Calculated properties

Task: estimate the r²SCAN + SOC result for monoclinic SrCaSn2Br8 in P2/m, #10.
Answer: valence spin splitting 0.00 meV, valence spin splitting coefficient α 0.00 eV Å, conduction spin splitting 0.00 meV and conduction spin splitting coefficient α 0.00 eV Å